Calculated properties

Formula	Space group	System	Method	Remark	Result
third intermediate of the water etch of SiO2, for hydrolytic cleavage of the Si-O bond of the cluster Si(OH)2F-OSiH3 in aqueous solution	-	6 further explicit waters, in pure water, associative path; at this point: adduct	B3LYP-D4/C-PCM	-	length of the Si–O bond to the leaving group 1.917 Å
the gas-phase dissociative electron attachment e⁻ + SnMe3(NiPr2) → SnMe2(NiPr2)⁻ + CH3	-	-	ωB97M-V//ωB97X-D3(BJ)	not checked against measurements	0 K thermochemical threshold energy 1.09 eV
diamond cubic Si	-	interstitial Cu, charge 0, spin 1/2, about Td symmetry, nucleus: Si with 4 Si at 2.36 Å, 4.69 Å from the atom with the most spin, mean of 4 alike	HSE06 hybrid DFT	probably depends on the cell's size; the isotropic part lacks core polarization	weakest principal silicon-29 hyperfine coupling -25.4 MHz; ²⁹Si hyperfine parameter A2 (principal values ordered by magnitude) -25.4 MHz; largest-magnitude principal value of the ²⁹Si hyperfine tensor -26.4 MHz
rutile SnO2	P4_2/mnm, tetragonal	complex of F at the O position and In at the Sn position, charge +1, spin 1/2, about Cs symmetry, nucleus: Sn with 6 O at 2.00 to 2.17 Å, 2.17 Å from the atom with the most spin	HSE06 hybrid DFT	-	atomic spin population (Voronoi partitioning) -0.006 electrons; l = 0 projected spin population in the atom's PAW sphere -0.003 electrons; atomic p spin population ρp (PAW sphere) -0.006 electrons; Nd↑ − Nd↓ in the atom's PAW sphere -0.003 electrons; f-orbital spin population in the atom's PAW sphere 0.001 electrons
parallel bilayer of GaSe-type AlSe on SnS2 sliding from AbC AbbA to AbC BccB stacking	-	sites lettered from the bottom, anions in capitals, strained to a common lattice	DFT-LDA	not checked against measurements	peak interlayer shear stress (out of AbC AbbA stacking) 364 MPa
2H-AlN	-	complex of Hf at the Al position and Sc at the Al position, charge 0, spin 1/2, about C1 symmetry, nucleus: N with 3 Al at 1.87 to 1.90 Å and 1 Hf at 2.09 Å, 4.88 Å from the atom with the most spin	r²SCAN on HSE06 geometries	in a test radical the isotropic part was over 25% off the all-electron value	¹⁴N isotropic hyperfine coupling constant 10.9 MHz; dipolar hyperfine coupling T of ¹⁴N (A∥ = A_iso + 2T) 1.50 MHz
As vacancy in the interfacial region of pseudomorphic Al0.25Ga0.75As on GaAs(001)	-	6.4 Å into the GaAs from interface 1, at a site bonded to 4 Ga	HSE06 hybrid DFT	one site in one model; the defect moves or rebonds away from this site	M_tot (spin) for charge state -2 1 μ_B; smallest Ga-Ga interatomic distance across the vacant site (charge state -2) 2.47 Å; largest Hirshfeld atomic magnetic moment, on Ga, in charge state -2 0.19 μ_B
hexagonal AlN (P63mc) with Y substituting for 2.78% of the Al atoms (1.3×10²¹ cm⁻³)	-	periodic array of neutral dopants, at the undoped r2SCAN lattice, no spin-orbit coupling	r2SCAN meta-GGA	not checked against measurements	mean energy of the Y d level in the conduction band relative to the VBM 5.82 eV; lower edge of the Y d level in the conduction band relative to the VBM 5.39 eV; top of the Y-derived d level resonant in the conduction band, referenced to Ev 6.40 eV; filling factor of the Y d level inside the conduction band (CB) 0.0 %; percentage yttrium character of the resonant Y d level in the conduction band 45 %
zinc-blende ZnTe	-	C at the Zn position, neutral, 1e20 defects/cm³	PBEsol (partly with r²SCAN force constants) + T-matrix and Boltzmann transport	the same calculation in r2SCAN missed its lab check; from a small supercell, whose images affect the defect strongly	phononic thermal conductivity kph at 200 K 14.6 W m⁻¹ K⁻¹; phononic thermal conductivity kph at 400 K 8.69 W m⁻¹ K⁻¹; phononic thermal conductivity kph at 600 K 5.99 W m⁻¹ K⁻¹
gaseous CoCl2(AsH3)	-	name: (arsine)dichlorocobalt	binary-encounter-Bethe (BEB) theory on G0W0 levels//ωB97X-D3(BJ)	not checked against measurements	total electron impact ionisation cross-section at 10 eV 0.000787 Å²; total electron impact ionisation cross-section at 12 eV 0.491 Å²; total electron impact ionisation cross-section at 15 eV 2.36 Å²; total electron impact ionisation cross-section at 20 eV 5.67 Å²; total electron impact ionisation cross-section at 30 eV 10.1 Å²; total electron impact ionisation cross-section at 50 eV 13.8 Å²
MoS2	-	recoiling Mo atom, 2H polytype, bonded to 6 S, 150-atom cell at 0 K, at r2SCAN+rVV10's lattice, kicked about 3° off [10-10], 65° from pointing at a bonded neighbour, on a line that passes 1.4 Å from the Mo atom 2.8 Å ahead, one trajectory after a recoil of 51.4 eV	r²SCAN molecular dynamics	-	recoil atom displacement after 763.47 fs 4.74 Å; recoil atom displacement after 1144.77 fs 4.03 Å
4H-SiC	-	complex of F at the C position and P at the C position, 4H polytype, charge +1, spin 1/2, on the quasi-cubic site of C and the quasi-cubic site of C, about C1 symmetry, nucleus: P with 4 Si at 2.16 to 2.24 Å, part of the defect, 3.54 Å from the atom with the most spin	PBEsol on HSE06 geometries	the isotropic part lacks core polarization; in a test radical the isotropic part was over 25% off the all-electron value	³¹P isotropic hyperfine interaction a_iso 59.5 MHz; dipolar ³¹P hyperfine coupling T (A∥ = A_iso + 2T) 6.77 MHz
NH2O⁻-induced Si–C bond scission in Si(OH)F2–CH3 (low-k OSG cluster model) in aqueous solution	-	3 further explicit waters, etchant at 1 mol/L, associative path	PBE0-D3(BJ)/SMD//B3LYP-D4	this method missed its lab check	Gibbs free energy of association of the separated reactants into the reactant complex at 25 °C -26.6 kJ/mol; Gibbs energy of the first transition state relative to the separated reactants (2 Si-O bonds form and H transfer, 25 °C) 78.4 kJ/mol; G(adduct intermediate) − G(separated reactants) at 25 °C 32.6 kJ/mol; Gibbs free energy of TS2 (Si–C bond cleavage with H transfer) relative to the separated reactants at 25 °C 91.3 kJ/mol; ΔG of the product complex vs. separated reactants (25 °C) -112.5 kJ/mol
COOH adsorbate on Ru(10-15) precovered with acetylacetonate (acac) at an areal density of 1.8 nm⁻²	-	1.69 nm² cell, acac: acetylacetonate	rev-vdW-DF2	-	net Bader charge of the adsorbate -0.39 e; adsorption-induced work function change 0.46 eV; harmonic ν_max of the adsorbate 3519 cm-1
(-111) surface of HfF4	-	reaction Hf* + 4 F* + 4 Sn(acac)2(g) → Hf vacancy + Hf(acac)4(g) + 4 SnF(acac)(g) at a top Hf atom (originally bonded to 6 F), 1.78 nm² cell	rev-vdW-DF2//r²SCAN+rVV10	r2SCAN+rVV10 missed its lab check on which materials etch	overall reaction energy per atom removed 1.65 eV
CH2CCHCCH* → CH2CCHCC* + H* on the Sc/Si-terminated ScSi(010) surface (lattice constants c < a < b)	-	-	rev-vdW-DF2	not checked against measurements	ΔE_rxn (species adsorbed separately) 0.50 eV
gaseous MnCp(CO)2(CNMe)	-	name: dicarbonyl(cyclopentadienyl)(methyl isocyanide)manganese	binary-encounter-Bethe (BEB) theory on G0W0 levels//ωB97X-D3(BJ)	not checked against measurements	total electron impact ionisation cross-section at 8 eV 0.290 Å²; total electron impact ionisation cross-section at 10 eV 1.16 Å²; total electron impact ionisation cross-section at 12 eV 2.25 Å²; total electron impact ionisation cross-section at 15 eV 4.74 Å²; total electron impact ionisation cross-section at 20 eV 10.5 Å²; total electron impact ionisation cross-section at 30 eV 19.4 Å²
gaseous CH2NHMe	-	name: methylaminomethyl radical	binary-encounter-Bethe (BEB) theory on G0W0 levels//ωB97X-D3(BJ)	not checked against measurements	Maxwellian-averaged ionization rate coefficient at an electron temperature of 2 eV 5.7e-16 m³/s; Maxwellian-averaged ionization rate coefficient at an electron temperature of 3 eV 2.9e-15 m³/s; Maxwellian-averaged ionization rate coefficient at an electron temperature of 5 eV 1.4e-14 m³/s; Maxwellian-averaged ionization rate coefficient at an electron temperature of 10 eV 6.3e-14 m³/s
alpha-Al2O3	R-3c	P on O's site, charge 0, C2 symmetry	HSE06 at r²SCAN's lattice	-	⟨d(P–Al)⟩ over 2 Al neighbors of the defect P 2.108 Å
α-cristobalite SiO2(101) with 4.9 single silanols per nm²	-	reaction Ge-O-H* + LaCp3 → Ge-O-La(C5H5)2* + CpH (next cycle's ligand exchange; following O-H* + GeCl4 → O-GeCl3* + HCl and then O-GeCl3* + H2O → O-GeCl2(OH)* + HCl and then O-GeCl2(OH)* + H2O → O-GeCl(OH)2* + HCl and then O-GeCl(OH)2* + H2O → O-Ge(OH)3* + HCl; the grafted Ge is bonded to one O of the surface), 1.63 nm² cell	HSE06-D3(BJ)//r²SCAN+rVV10	not checked against measurements	initial-state adsorption energy ΔE_ads (negative if energetically favourable) -1.49 eV; energy of reaction ΔEr (reactants and products both separated) -0.54 eV; ΔE_rxn (separated reactants → separated products, best site found) -1.03 eV; energy of the adsorbed products relative to the separated reactants, prior to desorption -1.23 eV; desorption energy of the gaseous byproduct 0.69 eV
Ag	Fm-3m, cubic	in tension along [111], other stresses relaxed	r2SCAN meta-GGA	past the first instability in r2SCAN	ε_trans along [1-10] at ε_axial = +22.5% -3.4 %; ε_trans along [1-10] at ε_axial = +23.8% -3.5 %; ε_trans along [1-10] at ε_axial = +25% -3.6 %
amorphous InGaZnO_x (In/Ga/Zn molar ratio 10/1/1)	-	O atom (bonded to 3 In and 1 Ga; 3.76 Å from the defect) at an O vacancy (charge 0; the missing O was bonded to 4 In; nearest metals In at 1.4 Å, In at 2.1 Å, In at 2.2 Å, In at 2.5 Å and In at 3.8 Å)	HSE06 on r²SCAN geometries	such values missed their lab check; a learned potential made the glass; it may ionize in a larger cell	C_Q(¹⁷O) -2.16 MHz
cubic Y2O3	-	Zr at the Y position, charge 0, spin 1/2, on the Y site with 6 O at a mean 2.28 Å, about C3 symmetry, nucleus: Y with 6 O at 2.24 to 2.34 Å, 3.81 Å from the atom with the most spin, mean of 3 alike	DD-PBE0 on HSE06 geometries	hardly checked against measurements for such a metal; the isotropic part lacks core polarization	isotropic HFCC of ⁸⁹Y -1.13 MHz; ⁸⁹Y dipolar hyperfine coupling constant T (A∥ = A_iso + 2T) -1.10 MHz
Lu–Re pair (neutral atoms, isolated)	-	lowest electronic state found, relative to the separate atoms	scalar-relativistic CCSD(T)	not checked against measurements; lacks spin-orbit coupling, which matters here	pair interaction energy at an interatomic distance of 1.1 Å 155.3 eV; pair interaction energy at an interatomic distance of 1.2 Å 94.24 eV; pair interaction energy at an interatomic distance of 1.3 Å 57.15 eV; pair interaction energy at an interatomic distance of 1.4 Å 34.30 eV; pair interaction energy at an interatomic distance of 1.5 Å 20.26 eV; pair interaction energy at an interatomic distance of 1.6 Å 11.80 eV
La/P co-substituted HfO2 (monoclinic, P21/c) with cation fractions of 3.12% and 3.12%, respectively	-	stress-free, one quasi-random Hf30LaPO64 cell	HSE06 hybrid DFT	-	mean static relative permittivity at constant strain 17.7; lowest principal static dielectric constant at constant strain 15.1; intermediate principal clamped static permittivity ε^S 18.0; maximum principal static dielectric constant, strain-clamped 19.9
adatom of boron on the (100)-oriented copper surface	-	1.7 B atoms/nm², most stable site	rev-vdW-DF2	-	maximum host-atom displacement 0.14 Å; elastic strain energy stored in the host lattice 0.17 eV
silver at the coincidence-lattice interface of rhodium (111) with the tantalum-terminated (0001) face of WC-type TaN	-	one solute atom per 1.00 nm², matched at 16:13 surface cells, rotated by 13.9°, TaN strained by 1.5% and 1.5%	r2SCAN meta-GGA	not checked against measurements; an idealized interface, with no sites tried inside the TaN; the host has moments that may be an artifact; the conductor would break within itself first	surface segregation energy E_seg^surf relative to substitution in bulk Rh, solute on the TaN fracture surface (negative if bound) -1.52 eV
ordered AlSb0.5As0.5	P-4m2, tetragonal	Na at the Al position, an ordered alloy	DD-RSH-CAM	may be too deep	E_ZPL (electron capture, initial charge -1) 0.50 eV; structural relaxation energy after a defect of charge -1 captures an electron 0.21 eV; mean energy of the phonons coupled to electron capture by a center of charge -1 33 meV; lower bound on the Huang–Rhys factor S for electron capture in charge state -1 6.5; configuration-coordinate crossing-point barrier for electron capture by the -1 charge state 0.10 eV; vertical emission energy for radiative electron capture by the -1 state 0.29 eV
wurtzite GaN	P6_3mc, hexagonal	complex of In at the Ga position and the Ga vacancy, charge -2, spin 1/2, about Cs symmetry, nucleus: In with 4 N at 2.07 to 2.17 Å, part of the defect, 2.07 Å from the atom with the most spin	PBEsol on HSE06 geometries	-	¹¹⁵In nuclear quadrupole coupling constant 198 MHz; atomic spin population (Voronoi partitioning) 0.000 electrons
vitreous La2O3	-	reaction La-O + H2O → La-OH + H-O of one molecule with one La-O bond, at one 2.39 Å bond picked for a low product, with the attacked La bonded to 6 O, and the leaving O to 3 La at angles of 105° and 106° to the bond	r²SCAN+rVV10	this method missed its lab check on reaction energies; a learned potential made the glass; other bonds change too; the search is unsure in glasses with a metal; the molecule falls apart with no barrier; the attacked bond doesn't fully break	reaction free energy (25 °C, 1 bar of each gas) -1.61 eV; reaction free energy (400 °C, 1 bar of each gas) -0.99 eV; reaction free energy (900 °C, 1 bar of each gas) -0.22 eV
the reaction Ru(CH3NC(CH3)NCH2)(Me-amd)* → Ru(Me-amd)* + CH3NC(CH3)NCH2* on Al/Ru-terminated RuAl(110)	-	Me-amd: N,N'-dimethylacetamidinate	rev-vdW-DF2	this method missed its lab check; the barrier may be too low, as DFT didn't follow the whole path; the barrier may be far too high, as the path may not begin at the reactant's lowest pose	Ea from the adsorbed reactant 1.72 eV
baddeleyite (ZrO2)	-	complex of N at the O position and Sr at the Zr position, charge +2, spin 1/2, on the O site with 3 Zr at a mean 2.09 Å, about C1 symmetry, nucleus: Sr with 7 O at 2.28 to 3.05 Å, part of the defect, 3.39 Å from the atom with the most spin	r²SCAN on HSE06 geometries	the isotropic part lacks core polarization	isotropic ⁸⁷Sr hyperfine coupling constant -0.54 MHz; ⁸⁷Sr anisotropic hyperfine coupling b (A∥ = a + 2b) -0.17 MHz